Relaxed structures from a DFT study of WOCl3 adsorbed on Si-terminated tetragonal WSi2(112) precovered with 14.5 Si per nm²

They can include metastable forms and reference structures, such as a clean host or a free molecule. Learned potentials proposed many of the starting structures, and made any amorphous part.

A slab (Cl3OSi78W25, net moment 0.4 μB), relaxed in rev-vdW-DF2 with the first 48 atoms held:
107
Lattice="12.8777 0 0 -3.2607 9.6582 0 0 0 27.5" pbc="T T F"
Si 3.079 3.092 6
Si 9.518 3.092 6
Si -0.154 6.311 6
Si 6.285 6.311 6
Si 3.051 9.531 6
Si 9.49 9.531 6
Si 5.51 2.3 6.67
Si 11.949 2.3 6.67
Si 2.276 5.519 6.67
Si 8.715 5.519 6.67
Si -0.957 8.739 6.67
Si 5.482 8.739 6.67
W 1.479 1.485 7.322
W 7.918 1.485 7.322
W 4.685 4.705 7.322
W 11.124 4.705 7.322
W 1.451 7.924 7.322
W 7.89 7.924 7.322
Si 3.887 0.671 7.973
Si 10.326 0.671 7.973
Si 0.654 3.89 7.973
Si 7.093 3.89 7.973
Si 3.86 7.109 7.973
Si 10.299 7.109 7.973
Si 3.085 3.098 8.643
Si 9.524 3.098 8.643
Si -0.148 6.317 8.643
Si 6.29 6.317 8.643
Si 3.057 9.537 8.643
Si 9.496 9.537 8.643
W 5.493 2.283 9.294
W 11.932 2.283 9.294
W 2.26 5.503 9.294
W 8.699 5.503 9.294
W -0.973 8.722 9.294
W 5.465 8.722 9.294
Si 1.462 1.468 9.946
Si 7.901 1.468 9.946
Si 4.668 4.688 9.946
Si 11.107 4.688 9.946
Si 1.435 7.907 9.946
Si 7.874 7.907 9.946
Si 3.893 0.676 10.616
Si 10.332 0.676 10.616
Si 0.66 3.896 10.616
Si 7.099 3.896 10.616
Si 3.866 7.115 10.616
Si 10.304 7.115 10.616
W 9.495 9.532 11.241
W 3.083 3.084 11.316
W 9.507 3.089 11.267
W -0.16 6.329 11.299
W 6.288 6.311 11.33
W 3.034 9.514 11.297
Si 5.497 2.256 11.889
Si 11.926 2.286 11.898
Si 2.26 5.494 11.926
Si 8.714 5.503 11.889
Si -1.02 8.739 11.94
Si 5.476 8.717 11.901
Si 1.446 1.472 12.591
Si 4.685 4.705 12.619
Si 7.959 8.001 12.559
Si 7.933 1.467 12.69
Si 11.104 4.687 12.658
Si 1.426 7.931 12.69
W 10.361 0.705 13.206
W 0.641 3.92 13.193
W 7.117 3.865 13.214
W 3.878 0.702 13.334
W 3.863 7.113 13.308
W 10.311 7.099 13.277
Si 9.567 3.118 13.847
Si 6.355 6.247 13.906
Si -0.213 6.266 13.871
Si 3.111 9.535 13.86
Si 2.905 3.066 14.038
Si -0.524 1.878 14.421
Si 5.366 2.578 14.457
Si 8.725 5.487 14.495
Si -0.973 8.716 14.535
Si 5.489 9.001 14.47
Si 2.052 5.72 14.567
Si 8.804 8.747 14.781
Si -0.445 4.136 15.671
Si 4.842 6.066 15.699
Si 4.984 0.348 15.78
Si 2.611 1.367 15.774
Si 9.675 1.473 15.782
Si 7.787 3.257 15.822
Si 10.824 6.043 15.873
Si 3.506 8.034 15.924
Si 7.195 7.254 16.035
Si 0.362 0.622 16.209
Si 3.823 3.97 16.158
Si -0.566 7.804 16.656
Si 1.663 4.763 16.818
Si 5.571 2.476 16.912
Si 8.63 5.389 16.912
Si 5.554 8.984 16.876
Si 11.649 2.251 16.992
Si 1.647 7.057 17.014
O -0.684 8.923 17.908
W 3.871 0.716 18.042
Cl 2.086 2.145 18.616
Cl 2.043 8.418 18.822
Cl 4.931 1.655 19.913

A slab (Cl3OSi78W25, net moment 0.6 μB), relaxed in rev-vdW-DF2 with the first 48 atoms held:
107
Lattice="12.8777 0 0 -3.2607 9.6582 0 0 0 27.5" pbc="T T F"
Si 3.079 3.092 6
Si 9.518 3.092 6
Si -0.154 6.311 6
Si 6.285 6.311 6
Si 3.051 9.531 6
Si 9.49 9.531 6
Si 5.51 2.3 6.67
Si 11.949 2.3 6.67
Si 2.276 5.519 6.67
Si 8.715 5.519 6.67
Si -0.957 8.739 6.67
Si 5.482 8.739 6.67
W 1.479 1.485 7.322
W 7.918 1.485 7.322
W 4.685 4.705 7.322
W 11.124 4.705 7.322
W 1.451 7.924 7.322
W 7.89 7.924 7.322
Si 3.887 0.671 7.973
Si 10.326 0.671 7.973
Si 0.654 3.89 7.973
Si 7.093 3.89 7.973
Si 3.86 7.109 7.973
Si 10.299 7.109 7.973
Si 3.085 3.098 8.643
Si 9.524 3.098 8.643
Si -0.148 6.317 8.643
Si 6.29 6.317 8.643
Si 3.057 9.537 8.643
Si 9.496 9.537 8.643
W 5.493 2.283 9.294
W 11.932 2.283 9.294
W 2.26 5.503 9.294
W 8.699 5.503 9.294
W -0.973 8.722 9.294
W 5.465 8.722 9.294
Si 1.462 1.468 9.946
Si 7.901 1.468 9.946
Si 4.668 4.688 9.946
Si 11.107 4.688 9.946
Si 1.435 7.907 9.946
Si 7.874 7.907 9.946
Si 3.893 0.676 10.616
Si 10.332 0.676 10.616
Si 0.66 3.896 10.616
Si 7.099 3.896 10.616
Si 3.866 7.115 10.616
Si 10.304 7.115 10.616
W 9.496 9.534 11.236
W 3.08 3.085 11.293
W 9.509 3.083 11.265
W -0.158 6.333 11.306
W 6.291 6.306 11.326
W 3.031 9.516 11.314
Si 5.496 2.251 11.901
Si 11.93 2.287 11.891
Si 2.262 5.503 11.921
Si 8.715 5.496 11.889
Si -1.018 8.735 11.944
Si 5.481 8.719 11.898
Si 7.964 7.994 12.545
Si 1.453 1.486 12.587
Si 4.676 4.692 12.617
Si 7.943 1.468 12.705
Si 11.105 4.687 12.659
Si 1.423 7.946 12.722
W 10.38 0.698 13.211
W 0.645 3.933 13.185
W 7.125 3.865 13.218
W 3.882 7.101 13.301
W 10.292 7.094 13.257
W 3.846 0.723 13.354
Si 9.579 3.112 13.851
Si -0.212 6.295 13.891
Si 6.338 6.254 13.908
Si 3.2 9.509 13.873
Si 2.89 3.079 14.029
Si -0.527 1.932 14.402
Si 5.298 2.668 14.439
Si 8.695 5.499 14.49
Si -1.154 8.852 14.53
Si 5.563 8.933 14.476
Si 2.078 5.69 14.567
Si 8.802 8.723 14.801
Si 5.063 0.383 15.662
Si -0.401 4.146 15.676
Si 4.843 6.005 15.71
Si 9.691 1.46 15.797
Si 7.779 3.25 15.827
Si 10.813 5.949 15.79
Si 2.734 1.387 15.912
Si 3.564 7.959 15.959
Si 0.415 0.683 16.124
Si 7.207 7.227 16.06
Si 3.76 3.947 16.242
Si -0.552 7.662 16.443
Si 1.646 4.964 16.845
Si 5.584 2.512 16.883
Si 8.649 5.365 16.915
Si 5.584 8.966 16.891
Si 11.686 2.257 16.997
Si 1.647 7.311 17.211
W 4.299 0.476 17.997
Cl -1.128 8.825 18.318
O 1.745 8.367 18.497
Cl 6.43 1.13 18.964
Cl 3.14 2.101 19.223

A slab (Cl3OSi78W25), relaxed in rev-vdW-DF2 with the first 48 atoms held:
107
Lattice="12.8777 0 0 -3.2607 9.6582 0 0 0 27.5" pbc="T T F"
Si 3.079 3.092 6
Si 9.518 3.092 6
Si -0.154 6.311 6
Si 6.285 6.311 6
Si 3.051 9.531 6
Si 9.49 9.531 6
Si 5.51 2.3 6.67
Si 11.949 2.3 6.67
Si 2.276 5.519 6.67
Si 8.715 5.519 6.67
Si -0.957 8.739 6.67
Si 5.482 8.739 6.67
W 1.479 1.485 7.322
W 7.918 1.485 7.322
W 4.685 4.705 7.322
W 11.124 4.705 7.322
W 1.451 7.924 7.322
W 7.89 7.924 7.322
Si 3.887 0.671 7.973
Si 10.326 0.671 7.973
Si 0.654 3.89 7.973
Si 7.093 3.89 7.973
Si 3.86 7.109 7.973
Si 10.299 7.109 7.973
Si 3.085 3.098 8.643
Si 9.524 3.098 8.643
Si -0.148 6.317 8.643
Si 6.29 6.317 8.643
Si 3.057 9.537 8.643
Si 9.496 9.537 8.643
W 5.493 2.283 9.294
W 11.932 2.283 9.294
W 2.26 5.503 9.294
W 8.699 5.503 9.294
W -0.973 8.722 9.294
W 5.465 8.722 9.294
Si 1.462 1.468 9.946
Si 7.901 1.468 9.946
Si 4.668 4.688 9.946
Si 11.107 4.688 9.946
Si 1.435 7.907 9.946
Si 7.874 7.907 9.946
Si 3.893 0.676 10.616
Si 10.332 0.676 10.616
Si 0.66 3.896 10.616
Si 7.099 3.896 10.616
Si 3.866 7.115 10.616
Si 10.304 7.115 10.616
W 9.483 9.537 11.229
W 3.074 3.094 11.33
W 9.514 3.08 11.267
W -0.159 6.328 11.305
W 6.286 6.315 11.336
W 3.051 9.511 11.307
Si 5.505 2.256 11.891
Si 11.912 2.301 11.885
Si 2.264 5.511 11.928
Si 8.71 5.496 11.89
Si -1.02 8.734 11.924
Si 5.476 8.714 11.914
Si 7.953 7.99 12.54
Si 1.446 1.448 12.596
Si 4.695 4.694 12.622
Si 7.926 1.457 12.683
Si 11.101 4.692 12.651
Si 1.441 7.937 12.691
W 3.876 0.708 13.242
W 7.131 3.859 13.193
W 0.649 3.97 13.227
W 10.371 0.687 13.259
W 3.872 7.105 13.315
W 10.283 7.096 13.255
Si 9.562 3.116 13.85
Si 6.344 6.223 13.945
Si -0.22 6.311 13.887
Si 3.03 9.506 13.922
Si 2.967 3.1 13.972
Si -0.374 1.759 14.289
Si 5.422 2.536 14.482
Si 8.737 5.454 14.487
Si -1.155 8.851 14.485
Si 5.396 8.982 14.493
Si 2.12 5.747 14.608
Si 8.724 8.655 14.796
Si 2.804 1.288 15.599
Si -0.449 4.077 15.58
Si 4.788 5.891 15.688
Si 9.462 1.41 15.789
Si 7.687 3.26 15.804
Si -2.015 5.98 15.778
Si 4.911 0.241 15.96
Si 7.197 7.192 16.084
Si -0.165 7.486 16.127
Si 3.57 7.832 16.114
Si 0.545 0.563 16.152
Si 3.755 3.744 16.243
Si 11.517 2.188 16.688
Si 5.634 2.365 16.929
Si 8.657 5.356 16.907
Si 5.58 8.887 16.927
Si 1.788 6.516 16.98
Si 1.494 4.189 17.118
W 0.298 1.502 18.43
O 1.134 3.213 18.453
Cl 2.322 0.406 18.807
Cl 11.067 2.905 18.839
Cl 8.691 9.49 19.446

A slab (Cl3OSi78W25), relaxed in rev-vdW-DF2 with the first 48 atoms held:
107
Lattice="12.8777 0 0 -3.2607 9.6582 0 0 0 27.5" pbc="T T F"
Si 3.079 3.092 6
Si 9.518 3.092 6
Si -0.154 6.311 6
Si 6.285 6.311 6
Si 3.051 9.531 6
Si 9.49 9.531 6
Si 5.51 2.3 6.67
Si 11.949 2.3 6.67
Si 2.276 5.519 6.67
Si 8.715 5.519 6.67
Si -0.957 8.739 6.67
Si 5.482 8.739 6.67
W 1.479 1.485 7.322
W 7.918 1.485 7.322
W 4.685 4.705 7.322
W 11.124 4.705 7.322
W 1.451 7.924 7.322
W 7.89 7.924 7.322
Si 3.887 0.671 7.973
Si 10.326 0.671 7.973
Si 0.654 3.89 7.973
Si 7.093 3.89 7.973
Si 3.86 7.109 7.973
Si 10.299 7.109 7.973
Si 3.085 3.098 8.643
Si 9.524 3.098 8.643
Si -0.148 6.317 8.643
Si 6.29 6.317 8.643
Si 3.057 9.537 8.643
Si 9.496 9.537 8.643
W 5.493 2.283 9.294
W 11.932 2.283 9.294
W 2.26 5.503 9.294
W 8.699 5.503 9.294
W -0.973 8.722 9.294
W 5.465 8.722 9.294
Si 1.462 1.468 9.946
Si 7.901 1.468 9.946
Si 4.668 4.688 9.946
Si 11.107 4.688 9.946
Si 1.435 7.907 9.946
Si 7.874 7.907 9.946
Si 3.893 0.676 10.616
Si 10.332 0.676 10.616
Si 0.66 3.896 10.616
Si 7.099 3.896 10.616
Si 3.866 7.115 10.616
Si 10.304 7.115 10.616
W 9.483 9.53 11.223
W 3.073 3.083 11.339
W 9.518 3.083 11.27
W -0.164 6.32 11.258
W 6.293 6.316 11.342
W 3.045 9.529 11.304
Si 5.514 2.264 11.902
Si 11.93 2.279 11.925
Si 2.263 5.491 11.931
Si 8.699 5.519 11.894
Si -1.032 8.747 11.925
Si 5.485 8.724 11.922
Si 1.441 1.424 12.63
Si 4.691 4.705 12.612
Si 11.095 4.68 12.623
Si 7.954 7.991 12.576
Si 7.924 1.466 12.697
Si 1.435 7.927 12.685
W 0.643 3.947 13.221
W 7.136 3.885 13.198
W 3.861 7.127 13.209
W 10.318 7.102 13.238
W 3.882 0.711 13.265
W 10.376 0.688 13.28
Si 9.563 3.105 13.847
Si -0.231 6.247 13.771
Si 3.055 9.512 13.91
Si 2.948 3.08 14.005
Si 6.272 6.217 14.027
Si -0.323 1.674 14.381
Si 5.393 2.637 14.482
Si 8.832 5.416 14.478
Si -0.739 8.513 14.492
Si 5.352 8.972 14.504
Si 2.014 5.974 14.619
Si 8.88 8.729 14.813
Si 2.824 1.149 15.611
Si -0.458 4.175 15.58
Si 4.433 6.06 15.595
Si 9.497 1.457 15.828
Si 7.722 3.333 15.81
Si -2.027 6.108 15.82
Si 5.111 0.452 15.986
Si 7.287 7.255 16.03
Si 3.65 3.853 16.225
Si 0.709 0.358 16.475
Si 11.652 2.157 16.582
Si 3.433 7.978 16.62
Si -0.81 7.984 16.816
Si 8.68 5.4 16.913
Si 1.37 6.774 16.94
Si 5.636 8.912 16.905
Si 5.645 2.584 16.953
Si 1.424 4.406 17.113
O 1.024 3.307 18.326
W 0.102 1.688 18.66
Cl 8.6 9.356 19.18
Cl 2.124 0.752 19.34
Cl 11.174 2.869 19.543
